First-principles data

Crystal  Space group  Functional  Result
ordered SrMg<sub>1.5</sub>Cd<sub>0.5</sub>  R-3m, #166  r²SCAN  ρλ along the worst axis 15.3 ×10⁻¹⁶ Ω m²
Sc14MgZr  Amm2  r²SCAN  ρλ along the worst axis 70.6 ×10⁻¹⁶ Ω m²; spin polarization of the current 30 %
NiCoTe4  P2/m  r2SCAN+rVV10  ρλ along the worst axis 36.6 ×10⁻¹⁶ Ω m²
Sc<sub>3</sub>ZnIn<sub>2</sub>  P4/mmm, #123  r²SCAN  ρλ along the worst axis 86.3 ×10⁻¹⁶ Ω m²
LaPt<sub>2</sub>CuAl  I-4m2, #119  r²SCAN  ρλ along the worst axis 19.0 ×10⁻¹⁶ Ω m²
YRh2GeSi  I4mm  r²SCAN  ρλ along the worst axis 19.8 ×10⁻¹⁶ Ω m²
Ba<sub>2</sub>Sr<sub>4</sub>Sb<sub>3</sub>O<sub>2</sub>  I4/mmm, #139  r2SCAN+rVV10  ρλ along the worst axis 336 ×10⁻¹⁶ Ω m²
Ce2Co12P7  P-6  r²SCAN  ρλ along the worst axis 88.1 ×10⁻¹⁶ Ω m²; spin polarization of the current 93 %
Li<sub>2</sub>CoIn<sub>8</sub>  P4/mmm, #123  r²SCAN  ρλ along the worst axis 26.3 ×10⁻¹⁶ Ω m²
Cu<sub>2</sub>InSe<sub>2</sub>S  Cc, #9  r²SCAN  ρλ along the worst axis 36.7 ×10⁻¹⁶ Ω m²
CaMgPtSn  Cmc2<sub>1</sub>, #36  r²SCAN  ρλ along the worst axis 25.0 ×10⁻¹⁶ Ω m²
Mg5CuAg6  Immm  r²SCAN  ρλ along the worst axis 12.3 ×10⁻¹⁶ Ω m²
Y<sub>3</sub>Au<sub>2</sub>  P4/mbm, #127  r²SCAN  ρλ along the worst axis 26.8 ×10⁻¹⁶ Ω m²
Au<sub>3</sub>InGe  P2<sub>1</sub>/m, #11  r²SCAN  ρλ along the worst axis 16.7 ×10⁻¹⁶ Ω m²
Y<sub>4</sub>Pt<sub>3</sub>Ga  Pmm2, #25  r²SCAN  ρλ along the worst axis 51.2 ×10⁻¹⁶ Ω m²
CaSc<sub>2</sub>Cu<sub>9</sub>  R-3m, #166  r²SCAN  ρλ along the worst axis 11.8 ×10⁻¹⁶ Ω m²
ScTi<sub>3</sub>Ru<sub>4</sub>  Pmmm, #47  r²SCAN  ρλ along the worst axis 21.1 ×10⁻¹⁶ Ω m²
Sr3GaAlSi2  Imm2  r²SCAN  ρλ along the worst axis 333 ×10⁻¹⁶ Ω m²
La<sub>12</sub>ZnAl<sub>3</sub>  P4/mmm, #123  r²SCAN  ρλ along the worst axis 17.4 ×10⁻¹⁶ Ω m²
NiIrVS4  Imma  r²SCAN  ρλ along the worst axis 30.7 ×10⁻¹⁶ Ω m²; spin polarization of the current 28 %
Hf<sub>2</sub>Zn  I4/mmm, #139  r²SCAN  ρλ along the worst axis 21.0 ×10⁻¹⁶ Ω m²
LiTl<sub>3</sub>Mn<sub>2</sub>Cl<sub>9</sub>  P-3m1, #164  r2SCAN+U  ρλ along the worst axis 298 ×10⁻¹⁶ Ω m²; spin polarization of the current 100 %
TiVP<sub>2</sub>  P-3m1, #164  r²SCAN  ρλ along the worst axis 31.8 ×10⁻¹⁶ Ω m²
CoPd3  I4/mmm  r²SCAN  ρλ along the worst axis 11.8 ×10⁻¹⁶ Ω m²; spin polarization of the current 31 %